ωB97M-V/SMD//B3LYP-D4 predicts that the aqueous cleavage of the Si-O bond of Si(OH)₃-OSi(CH₃)₃ (a cluster model of a silylated oxide or low-k film) by acid hydrolysis with H₃O⁺ (associative attack at 1 molar etchant, with 3 more water molecules included explicitly) (remark: this method missed its lab check; in ωB97M-V/SMD it lies below a neighboring minimum, so is no barrier from that side; probably too high, as the hydronium must stay beside the bond) has a Gibbs energy of the first transition state relative to the separated reactants (Si-O forms and 2 H transfers, 25 °C) of 80.6 kJ/mol.
DFT-r2SCAN gives a Ga atom (neighbours O at 1.91, 1.92, 1.95 and 1.96 Å; H at 1.66 Å; nearest metal Ga at 3.17 Å; 1.66 Å from the defect) at interstitial H (charge -1; as H on metal; nearest metals Ga at 1.7 Å, In at 1.9 Å, Zn at 2.8 Å, Zn at 2.9 Å and Zn at 3.2 Å) in amorphous In-Ga-Zn-O (In:Ga:Zn = 1:1:2) (remark: not checked against measurements; a learned potential made the glass; usually not the lowest form at this charge; without the cell's charged background, about 0.2 eV higher per unit of positive charge; with the core hole its sign may differ) an initial-state Ga 1s binding-energy shift (relative to its element's mean in the defect-free film) of 0.19 eV and an initial-state Ga 1s binding-energy shift (relative to the same atom without the defect) of -0.10 eV.
DFT-HSE06 gives the Sc-vacancy pair (Sc_Ga–V_N) in GaN (gallium nitride) (charge -1, spin 1, about Cs symmetry, nucleus: Ga with 4 N at 1.92 to 1.95 Å, 5.42 Å from the atom with the most spin, mean of 2 alike) (remark: the ground state is unsure; the isotropic part lacks core polarization) a principal ⁶⁹Ga hyperfine value (smallest in size) of 34.1 MHz, a principal ⁶⁹Ga hyperfine value (middle in size) of 34.3 MHz and a principal ⁶⁹Ga hyperfine value (largest in size) of 40.1 MHz.
optB88-vdW//rev-vdW-DF2 predicts that the dissociation of adsorbed SiH₂Cl₂ into adsorbed SiH₂Cl and Cl on the Br-covered, Si-terminated NbSi₂(101̄2) surface (6.5 Br nm⁻²) (slab area 1.53 × 10⁻¹⁴ cm² per cell) (remark: the same calculation in rev-vdW-DF2 missed its lab check on clean surfaces' barriers; the surface itself rearranges; an adsorbed state may be short-lived; the layer rearranges into a higher form than its reference, and a lower one may exist; only an estimate, as no saddle converged) has an activation barrier from the adsorbed reactant of 1.43 eV.
DFT-r2SCAN predicts that an H atom (neighbours In at 1.83 Å (which has 5 O), In at 2.07 Å (5 O), In at 2.29 Å (4 O); nearest O at 2.50 and 2.61 Å; H at 2.20 Å) at an O vacancy holding two H (charge 0; as two H on metals; the missing O was bonded to 3 In and 1 Zn; nearest metals Zn at 1.9 Å, In at 2.1 Å, In at 2.2 Å, In at 2.8 Å and In at 3.0 Å) in amorphous In-Zn oxide (In:Zn = 1:1) (remark: such values missed their lab check, which had only other elements; a learned potential made the glass) has a quadrupole coupling C_Q of ²H of 0.043 MHz and a field-gradient asymmetry η of 0.73.
harmonic transition-state theory on optB88-vdW//rev-vdW-DF2 gives the reaction Ru(C6H6)(tmm)* → Ru(C6H6)* + tmm* on Ru(0001) precovered with 10.1 O per nm² (1.59 nm² cell, tmm: trimethylenemethane) (remark: the same calculation in rev-vdW-DF2 missed its lab check on clean surfaces' barriers; the path may rise further; only an estimate, as no saddle converged; may be too fast, as any rise to the separated fragments isn't counted) a log10 of the forward rate constant in s⁻¹ (200 °C) of 5.5, a log10 of the forward rate constant in s⁻¹ (300 °C) of 6.6, a log10 of the forward rate constant in s⁻¹ (400 °C) of 7.5 and a log10 of the reaction probability per collision from the gas (300 °C, if the layer doesn't block it) of -0.8.
transition-state theory on HSE06-D3(BJ)//r²SCAN+rVV10 gives the reaction GeCl2(g) → GeCl2* (addition to dangling bonds; the Ge atom bridges the two sites) at two bonded surface atoms (bare Ge and bare Ge) on otherwise H-covered Ge(110) (1.36 nm² cell) (remark: r2SCAN+rVV10 missed its lab check on barriers; a barrierless path may exist; a lower path may exist) a log10 of the rate constant of crossing the barrier in s⁻¹ (from the adsorbed state, 300 °C) of 10.6, a log10 of the rate constant of crossing the barrier in s⁻¹ (from the adsorbed state, 400 °C) of 10.9 and a log10 of the rate constant of crossing the barrier in s⁻¹ (from the adsorbed state, 500 °C) of 11.1.
ωB97M-V/SMD//B3LYP-D4 gives the Si–O cleavage reaction Si(CH₃)₂(OH)–OSiH₃ + F⁻ + NH₄⁺ in water (cluster model of low-k OSG) (1 M pre-complexed etchant, +3 explicit H2O, associative route) (remark: this method missed its lab check) an electronic energy of the reactant complex relative to the separated reactants of -47.4 kJ/mol, an electronic energy of the first transition state relative to the separated reactants (Si-F forms) of -5.7 kJ/mol, an electronic energy of the intermediate relative to the separated reactants (adduct) of -14.4 kJ/mol, an electronic energy of the second transition state relative to the separated reactants (Si-O breaks) of 2.7 kJ/mol and an electronic energy of the product complex relative to the separated reactants of -25.9 kJ/mol.
ωB97M-V/SMD//B3LYP-D4 with no outer waters predicts that aqueous [Pd(C3H2O4)2]²⁻ (square planar, singlet, ligand bound by 4 carboxyl O; ligand, in any protonation state: malonate) has an intrinsic atomic orbital charge on Pd of 0.97 e and a mean intrinsic atomic orbital charge per malonate ligand of -1.48 e.
DD-PBE0 on HSE06 geometries predicts that a Ca-for-Ga substitution (Ca_Ga) in monoclinic Ga₂O₃ (charge 0, spin 1/2, on the Ga site with 6 O at a mean 2.00 Å, about C1 symmetry, nucleus: O with 3 Ga at 1.84 to 1.97 Å, 2.81 Å from the atom with the most spin) has an isotropic ¹⁷O hyperfine coupling a of -12.1 MHz, an axial ¹⁷O hyperfine coupling b (A∥ = a + 2b) of -9.47 MHz, a quadrupole coupling eQVzz/h of ¹⁷O of 4.36 MHz and a net spin on the atom (in its Voronoi cell) of 0.052 electrons.
DFT-r2SCAN predicts that a Si-for-Ga substitution (Si_Ga) in CuAu-type InGaAs₂ (In and Ga in alternate (001) planes (the real alloy is mostly random), charge +1, D2d symmetry, local vibrational mode: the 2nd highest of 2) has an isotope shift of the harmonic wavenumber (³⁰Si in place of ²⁸Si at the defect's Si) of -9.5 cm-1.
DFT-HSE06 predicts that the vacancy-F pair (V_Si–Fᵢ) in 4H-SiC (lowest formation energy configuration for each q) (remark: the spin is unsure; not checked against measurements) has a lowest principal value of the elastic dipole (positive if it expands the crystal) (charge -1, Fermi level at the valence band top) of 7.5 eV, a middle principal value of the elastic dipole (positive if it expands the crystal) (charge -1, Fermi level at the valence band top) of 9.8 eV and a highest principal value of the elastic dipole (positive if it expands the crystal) (charge -1, Fermi level at the valence band top) of 14.0 eV.
DFT-PBEsol gives HfO₂ in the tetragonal P42/nmc structure with Ho replacing 6.25% of the cations, charge-balanced by vacancies on 1.56% of the O sites (cell and ions relaxed to zero stress, single Hf₃₀Ho₂O₆₃ SQS cell) (remark: not checked against measurements) a shortest edge of the pseudocubic cell of 5.062 Å, a middle edge of the pseudocubic cell of 5.070 Å and a longest edge of the pseudocubic cell of 5.146 Å.
r²SCAN-D4//ωB97X-D3(BJ) gives gas-phase protolytic ligand exchange between IrCl₃ and HN(CH₃)₂ forming Ir(N(CH₃)₂)Cl₂ and HCl (remark: the same calculation in ωB97M-V missed its lab check on activation energies; strong spin-orbit coupling is left out) an activation enthalpy at 298 K (from separated reactants, singlet path) of 4.8 kJ/mol.
r²SCAN on HSE06 geometries gives the Si-vacancy pair (Si_Ga–V_Ga) in GaAs (gallium arsenide) (charge -1, spin 1/2, about C1 symmetry, nucleus: As with 3 Ga at 2.42 to 2.46 Å, 3.6 Å from the atom with the most spin) a quadrupole coupling eQVzz/h of ⁷⁵As of -41.3 MHz and a net spin on the atom (in its Voronoi cell) of 0.101 electrons.
DD-PBE0 on HSE06 geometries predicts that Nb on Hf's site next to a vacancy of O in monoclinic HfO2 (P21/c) (charge -2, spin 1/2, on the O site with 4 Hf at a mean 2.20 Å, about C1 symmetry, nucleus: Nb with 6 O at 2.08 to 2.36 Å, part of the defect and with the most spin) (remark: transition-metal guests' couplings missed their lab check; much of the isotropic part may be the PAW potential's error; the PAW potential put a test molecule's isotropic part far off; the orbital term is left out, and may be large) has an isotropic ⁹³Nb hyperfine coupling a of -187 MHz.